formula & symmetry & case & method & result \\
\hline
GaInScN₃ & No. 12 & - & PBE & hole mass (harmonic mean over directions) 0.467 m_e \\
Al₅Zn₂Cu₃ & No. 8 & -2.4% uniaxial strain parallel to [001] & PET-OMAD-S (machine-learned potential) & energy relative to the unstrained cell 2.233 meV/atom; uniaxial stress, positive in tension -2.121 GPa \\
SnSi₃ & No. 115 & - & PBE & lowest optical phonon at the zone centre (negative if imaginary) 97.94 cm⁻¹ \\
Fe₂Y₂Sr₄O₉ & No. 69 & - & r2SCAN & magnetic moment 0.00 μB per atom \\